First-principles data

When W2Mo2Ir3Pt [Pmm2, #25] is calculated with N12, the density of states within about 0.4 eV of the Fermi level is 0.597 states/eV per atom. When a Mo4C3(11-20) slab [R3m, #160] (t_film = 6.0 Å) is calculated with HSE06, the density of states within about 0.2 eV of the Fermi level is 0.384 states/eV per atom. We ran r2SCAN+rVV10 on a neutral Ga interstitial in ZnGa2SSe3 [P1, #1] (35-atom supercell, referenced to the pure elements) and found that its formation energy is 2.8 eV. We ran r2SCAN on Mg3Te2Se [Immm] and found that its bulk modulus is 54 GPa. We ran BLYP on MgHg2Zn5S8 [P3m1] and found that its calculated widest gap near the Fermi level is 0.702 eV and its calculated gap between filled and empty levels is 0.702 eV. We ran PBEsol on a (100)-oriented film of Pd7In (≈8 Å thick, In → Al substitution at the outermost In sites) and found that its mean distance to the nearest neighbour is 2.656 Å, its height between the outermost atoms is 6.110 Å and its distance from a replaced site to the nearest atom of the rest of the film is 2.552 Å. When Mo2As2P [Cm, #8] is calculated with r2SCAN, the mean distance from P to its 4 nearest neighbours is 2.455 Å and the mean distance from As to its 4 nearest neighbours is 2.533 Å. We ran HSEsol on a (110)-oriented film of CdSnSb2 (≈14 Å thick, Sb → Bi substitution at the outermost Sb sites) and found that its calculated smallest direct gap is 0.896 eV. We ran HSE06 on Pd9Sn2Bi [P4/mmm] and found that its formation energy is -0.6 eV per atom. We ran LDA on a neutral Sn interstitial in TaSn2S4Se2 [P-3m1, #164] (36-atom supercell, referenced to the pure elements) (remark: doubtful: it includes the strain energy of another functional's geometry) and found that its formation energy is 0.0 eV. We ran PBEsol on a neutral Cr-on-Ga antisite in V4Cr3Ga [P4/mmm, #123] (32-atom supercell, referenced to the pure elements) and found that its formation energy is 0.2 eV. When CoCu3Al [I4mm, #107] is calculated with PBEsol, the formation energy is 0.0 eV per atom. We ran r2SCAN on a neutral Ta-on-Nb antisite in TiTa5Nb2 [I4/mmm, #139] (32-atom simulation cell) and found that its mean outward shift of the defect site's first shell of neighbours is 0.011 Å and its largest shift of a host atom is 0.032 Å. When AgCu3 [Imma, #74] is calculated with PET-OMat-S (machine-learned potential), the lowest optical phonon at the zone centre (negative if imaginary) is 88.77 cm⁻¹. We ran rMS-RPBEl on a neutral Nb vacancy (site 2 of 5) in Ta3Nb5P8 [Cm] (32-atom cell, from the pure elements) (remark: doubtful: it includes the strain energy of another functional's geometry) and found that its formation energy is 4.7 eV. We ran HSE06 on a F-on-C substitution in Ti4ZnGeC2 [P-6m2, #187] (1/8 substitution) and found that its substitution energy is -0.5 eV.